Computed values

HSE06 hybrid DFT run on monoclinic ZrHfSi2O8 (Cm, #8), substitutional vanadium impurity at the Si site (site 2 of 2), doped with 25% vanadium finished: calculated ε(lowest unoccupied) − ε(highest occupied) = 3.310 eV, net magnetic moment of the simulation cell (spin only) = 1 μ_B, maximum spin magnetic moment on a single atom = 0.979 μ_B
DFT (PBE) run on Sc7InN8 (C2/m), C substituting for N (site 1 of 3), 12.5% C finished: calculated ε(lowest unoccupied) − ε(highest occupied) = 0.000 eV